Relaxed structures from a DFT study of the aqueous cleavage of the Sn-O bond of SnF3-OSi(OH)3 (a cluster model of a silicate of Sn) by F⁻; 3 further explicit waters

They can include metastable forms and fragments. Learned potentials proposed many of the starting structures.

The reactants' complex (4 F, 9 H, 7 O, 1 Si and 1 Sn atoms, charge -1, singlet), relaxed in B3LYP-D4 in a continuum of water:
22
pbc="F F F"
O -1.057 0.238 2.44
Si -1.735 0.787 1.06
O -2.321 2.262 1.489
O -3.001 -0.154 0.579
O -0.643 0.874 -0.135
Sn -0.123 -0.281 -1.68
F 0.568 -1.503 -3.087
F -0.511 1.105 -3.049
F -1.973 -1.064 -1.826
F 1.057 -1.2 1.911
O 0.357 -1.86 -0.313
O 2.664 0.598 0.939
O 1.852 0.518 -1.467
H -0.248 -0.33 2.322
H 2.539 0.095 -2.01
H -2.873 -0.6 -0.282
H 0.691 -1.605 0.658
H 0.943 -2.549 -0.669
H 2.206 0.568 -0.491
H -2.924 2.699 0.87
H 2.072 -0.058 1.402
H 2.463 1.46 1.336

The products' complex (4 F, 9 H, 7 O, 1 Si and 1 Sn atoms, charge -1, singlet), relaxed in B3LYP-D4 in a continuum of water:
22
pbc="F F F"
O -0.044 0.968 -1.966
Si 0.756 2.198 -1.184
O -0.084 2.446 0.18
O 0.832 3.559 -2.079
O 2.317 1.781 -0.952
Sn 0.602 -1.419 1.321
F -1.004 -2.398 2.063
F 2.164 -0.552 0.362
F 1.289 -3.176 0.685
F 1.628 -1.601 3.024
O -2.916 -1.937 0.167
O -0.466 -1.288 -0.555
O -0.184 0.384 1.816
H -0.365 -0.449 -1.083
H -0.147 1.678 0.826
H 0.009 4.015 -2.311
H -2.497 -2.264 0.991
H 0.302 0.676 -2.825
H 2.428 0.929 -0.47
H -1.447 -1.481 -0.447
H -3.283 -2.725 -0.263
H 0.11 0.658 2.7

An intermediate (4 F, 9 H, 7 O, 1 Si and 1 Sn atoms, charge -1, singlet), relaxed in B3LYP-D4 in a continuum of water:
22
pbc="F F F"
O 0.221 1.455 3.232
Si -0.348 0.486 2.031
O -1.667 1.232 1.404
O -0.752 -0.917 2.787
O 0.745 0.206 0.871
Sn 1.404 -1.382 -0.158
F 3.249 -1.314 0.582
F 1.923 -0.191 -1.698
F 1.848 -2.971 -1.272
F 0.774 -2.63 1.304
O 0.387 1.953 -2.28
O -0.581 -1.579 -1.025
O -1.763 0.711 -1.292
H 0.3 2.402 3.045
H -1.824 1.082 0.441
H -0.298 -1.707 2.426
H 1.019 1.229 -2.072
H 0.666 2.698 -1.726
H -0.624 -2.105 -1.841
H -2.544 0.788 -1.861
H -1.044 1.267 -1.706
H -1.09 -0.713 -1.191

An intermediate (4 F, 9 H, 7 O, 1 Si and 1 Sn atoms, charge -1, singlet), relaxed in B3LYP-D4 in a continuum of water:
22
pbc="F F F"
O -0.325 -1.982 -1.708
Si -0.757 -0.425 -1.623
O -2.325 -0.425 -2.077
O 0.154 0.587 -2.5
O -0.614 0.11 -0.035
Sn 0.799 1.457 0.976
F -0.744 2.662 1.359
F 0.341 0.408 2.626
F 2.076 2.573 2.021
F 2.211 0.076 0.581
O 1.876 -2.464 -0.265
O 1.205 2.298 -0.821
O -1.78 -1.106 1.881
H 0.496 -2.241 -1.204
H -2.762 0.427 -2.23
H 0.608 1.32 -1.986
H 2.046 -1.573 0.116
H 1.687 -3.032 0.498
H -1.165 -0.402 0.668
H 0.797 3.177 -0.895
H -1.166 -0.687 2.519
H -2.659 -0.756 2.099

A reactant or product on its own (3 F, 3 H, 4 O, 1 Si and 1 Sn atoms, singlet), relaxed in B3LYP-D4 in a continuum of water:
12
pbc="F F F"
O 0.607 0.539 -1.526
Si -0.114 1.095 -0.174
O 0.739 2.201 0.667
O -1.532 1.784 -0.575
O -0.322 -0.248 0.753
Sn -0.023 -2.138 0.524
F -0.833 -3.117 1.972
F 1.844 -2.628 0.525
F -0.765 -2.884 -1.095
H 0.845 1.141 -2.247
H 1.567 1.939 1.098
H -2.012 2.315 0.078
